NbAs in #109, free-standing [100] NW (diameter 1.65 nm), 42 atoms/cell, cell formula Nb21As21 | PBEsol on rescaled r2SCAN geometries (remark: partly reconstructed from the ideal cut; its moments gain little, and may vanish with more k-points) | max. site magnetic moment 0.34 Bohr magnetons | minimum local magnetic moment (negative if antiparallel to the largest) -0.04 Bohr magnetons | summed site magnetic moments Σm_i per 42-atom cell 0.42 Bohr magnetons